When HfZrTi4N6 (C2/m) is calculated with DFT-PBEsol, the density of states N(E) averaged over approximately E_F ± 0.4 eV is 0.372 states/eV per atom.
When AgAs₂CaCo (I4̄m2, no. 119) is calculated with DFT-PBE, the density of states N(E) averaged over approximately E_F ± 0.4 eV is 0.690 states/eV per atom and the highest spin moment of any atom is 1.236 μ_B.
When K₂Mg₅Sn₃ (I4/mmm, no. 139) is calculated with vdW-DF2, the density of states N(E) averaged over approximately E_F ± 0.4 eV is 0.311 states/eV per atom.
We ran DFT-PBE on costibite CoSbS (Pmn21) and found that its density of states N(E) averaged over approximately E_F ± 0.4 eV is 0.238 states/eV per atom.
When Nb₂Si₈TaZr (C222, no. 21) is calculated with DFT-PBE, the density of states N(E) averaged over approximately E_F ± 0.4 eV is 0.302 states/eV per atom.
When HfTa3O8 (I4/mmm) is calculated with DFT-PBEsol (remark: doubtful), the density of states N(E) averaged over approximately E_F ± 0.4 eV is 0.811 states/eV per atom.
We ran revPBE on a neutral N-site vacancy in epsilon-NTi₂ (P4₂/mnm, no. 136) (periodic cell with 24 atoms) and found that its density of states N(E) averaged over approximately E_F ± 0.4 eV is 0.635 states/eV per atom.
We ran r2SCAN+D3(BJ) on neutral antisite P on the N sublattice (site 1 of 3) in N₃Nb₃PTa (Pm, no. 6) (periodic cell with 32 atoms) (remark: doubtful: the average over energy may be far from the value at the Fermi level itself, and can even change the other way) and found that its density of states N(E) averaged over approximately E_F ± 0.4 eV is 0.129 states/eV per atom.
When a substitutional vanadium impurity at the Ru site (site 2 of 2) in IrO₈Ru₃ (Cmmm, no. 65) (1-in-6 replacement) is calculated with DFT-PBE, the density of states N(E) averaged over approximately E_F ± 0.4 eV is 0.607 states/eV per atom, the near-E_F spin polarization is 5.81 %, the total magnetic moment per cell is 0.192 μ_B and the highest spin moment of any atom is 0.305 μ_B.
When a neutral interstitial B atom in MoNbSi₆W (Fmm2, no. 42) (periodic cell with 27 atoms) is calculated with DFT-PBEsol, the density of states N(E) averaged over approximately E_F ± 0.4 eV is 0.176 states/eV per atom.
When Cd₂SSe (R3̄m, no. 166) is calculated with DFT-PBEsol (remark: doubtful), the density of states N(E) averaged over approximately E_F ± 0.4 eV is 0.141 states/eV per atom.
When a neutral Ti vacancy (site 2 of 3) in Ti3PtSi4 (Pm) (32-atom cell) is calculated with DFT-r2SCAN, the density of states N(E) averaged over approximately E_F ± 0.4 eV is 0.501 states/eV per atom.
We ran DFT-PBEsol on B2 YZn (Pm3̄m, no. 221) (remark: doubtful) and found that its density of states N(E) averaged over approximately E_F ± 0.4 eV is 0.912 states/eV per atom.
When CGeSi₂ (P4̄m2, no. 115) is calculated with GFN1-xTB (tight binding), the density of states N(E) averaged over approximately E_F ± 0.4 eV is 0.111 states/eV per atom, the Voigt–Reuss–Hill shear modulus is 65.79 GPa, the VRH Young's modulus is 167.9 GPa, the ν (Hill average) is 0.276, the aggregate compressional wave velocity V_P is 7.706 km/s and the polycrystalline transverse sound velocity is 4.284 km/s.
We ran DFT-PBE on a neutral Si-site vacancy (next to 4 Ni) in CoNi₂Si₆ (P3̄m1, no. 164) (periodic cell with 36 atoms) (remark: doubtful) and found that its density of states N(E) averaged over approximately E_F ± 0.4 eV is 0.256 states/eV per atom.
We ran DFT-PBE on a substitutional Si impurity at the Ge site (next to 4 Ge) in GeSn (P3m1, no. 156) (1-in-12 replacement) and found that its density of states N(E) averaged over approximately E_F ± 0.4 eV is 0.148 states/eV per atom.